DFT results

We ran DFT-HSE06 on interstitial La diffusion in 4H-CSi (space group P63mc) (path: the lowest for long-range travel within one plane, charge +3) (remark: not checked against measurements) and found that its lowest eigenvalue of the saddle-point elastic dipole tensor relative to the orientation-averaged ground state (positive for lattice expansion) is -18.3 eV, its second-largest eigenvalue of the migration dipole tensor P_sad − ⟨P_gs⟩, ground state averaged over its orientations, positive sign for dilation is -6.4 eV and its highest principal value of the activation elastic dipole tensor (saddle point minus orientation-averaged ground state, positive for expansion) is 15.0 eV.
We ran DFT-PBEsol on interstitial P diffusion in hexagonal La2O3 (path: the lowest for long-range travel within one plane, charge -1) (remark: not checked against measurements) and found that its lowest eigenvalue of the saddle-point elastic dipole tensor relative to the orientation-averaged ground state (positive for lattice expansion) is -11.3 eV, its second-largest eigenvalue of the migration dipole tensor P_sad − ⟨P_gs⟩, ground state averaged over its orientations, positive sign for dilation is -6.1 eV and its highest principal value of the activation elastic dipole tensor (saddle point minus orientation-averaged ground state, positive for expansion) is 11.4 eV.
When V_Ni-mediated Pt_Ni diffusion in orthorhombic NiSi (space group Pnma) (path: the lowest for long-range travel along one line) is calculated with RPBE (remark: a rival form or path lies close; not checked against measurements), the lowest eigenvalue of the saddle-point elastic dipole tensor relative to the orientation-averaged ground state (positive for lattice expansion) is 0.4 eV, the second-largest eigenvalue of the migration dipole tensor P_sad − ⟨P_gs⟩, ground state averaged over its orientations, positive sign for dilation is 3.6 eV and the highest principal value of the activation elastic dipole tensor (saddle point minus orientation-averaged ground state, positive for expansion) is 6.1 eV.
When Ge migration by the vacancy mechanism in zinc-blende GaAs (space group F-43m) (path: the lowest for long-range travel, on Ga's site, paired with a vacancy of Ga, charge -2) is calculated with DFT-r2SCAN (remark: this method missed its lab check), the lowest eigenvalue of the saddle-point elastic dipole tensor relative to the orientation-averaged ground state (positive for lattice expansion) is -3.8 eV, the second-largest eigenvalue of the migration dipole tensor P_sad − ⟨P_gs⟩, ground state averaged over its orientations, positive sign for dilation is -0.5 eV and the highest principal value of the activation elastic dipole tensor (saddle point minus orientation-averaged ground state, positive for expansion) is 6.1 eV.